Q: What does HISS give for Zn_Si defect near the interface between amorphous SiO₂ and the amorphous InGaZnO₄ beneath it (2.3 Å into the amorphous SiO2 from interface 1, at a site bonded to 4 O, Fermi level at the VBM of amorphous InGaZnO4, against hcp Zn and Si) (remark: one site in one model; includes a wider rearrangement of the stack; not converged with the cell's size; a hybrid's energy for a metal is a doubtful reference; not checked against measurements)?
A: The E_form(q = +2) is 5.33 eV, the E_form(q = +1) is 6.63 eV and the E_form(q = 0) is 8.43 eV.

Q: What does HSE give for Zn_Al defect near the interface between amorphous Al₂O₃ and the amorphous InGaZnO₄ beneath it (0.9 Å into the amorphous Al2O3 from interface 1, at a site bonded to 4 O, Fermi level at the VBM of amorphous InGaZnO4, against hcp Zn and fcc Al) (remark: one site in one model; includes a wider rearrangement of the stack; not converged with the cell's size; a hybrid's energy for a metal is a doubtful reference; not checked against measurements)?
A: The E_form(q = +1) is 4.61 eV and the E_form(q = 0) is 5.96 eV.

Q: What does RPBE//rev-vdW-DF2 give for CH₂CH on Al-terminated Ni₂Al₃(10-11) (remark: the same calculation in rev-vdW-DF2 missed its lab check)?
A: The ΔE_form (ref. CH₄(g) and H₂(g)) is 2.21 eV.

Task: estimate the r²SCAN result for interstitial H in the HfSiO₄/Si(001) interface region (0.1 Å into the Si from interface 1, the upper (001) face of Si against HfSiO4, bonded to 1 O at charge +1, bonded to 1 Si at charge -1, Fermi level at the VBM of Si, against H2 molecules) (remark: one site in one model; its depth differs with its charge; not checked against measurements).
Answer: E_form(q = -1) 1.29 eV

Q: What does HSE give for interstitial H in the Al₂O₃/Ge(001) interface region (6.8 Å into the Ge from interface 2, the lower (001) face of Ge against Al2O3, bonded to 2 Ge at charge +1, bonded to 1 Ge at charge -1, Fermi level at the VBM of Ge, against H2 molecules) (remark: one site in one model; not converged with the cell's size; not checked against measurements)?
A: The E_form(q = 0) is 1.66 eV.

Q: What does r²SCAN give for near-interface V_O in a Hf₀.₅Zr₀.₅O₂/SiO₂/Si(001) heterostructure (1.1 Å into the amorphous Hf0.5Zr0.5O2 from interface 2, the first interface of SiO2 with Hf0.5Zr0.5O2, at a site bonded to 1 Hf + 2 Zr, Fermi level at the VBM of Si, against O2 molecules) (remark: one site in one model; not converged with the cell's size; a lower structure may be missing; not checked against measurements)?
A: The E_form(q = +2) is 5.54 eV.

Q: What does RPBE//rev-vdW-DF2 give for atomic H adsorbed on Al-terminated RuAl(100) precovered with 16.1 H per nm² (1.61 nm² cell) (remark: the same calculation in rev-vdW-DF2 missed its lab check on clean surfaces; the layer rearranges into a higher form than its reference, and a lower one may exist)?
A: The ΔE_form, H₂(g) reference is -0.16 eV.

Q: What does rev-vdW-DF2 give for atomic hydrogen adsorbed on the Si-terminated (10-12) surface of NbSi₂ with 5.2 preadsorbed chlorine atoms per nm² (surface cell area 1.53 nm²) (remark: this method missed its lab check on clean surfaces)?
A: The ΔE_form, H₂(g) reference is -0.16 eV and the E_ads − E_ads(clean surface), positive if weaker is 0.29 eV.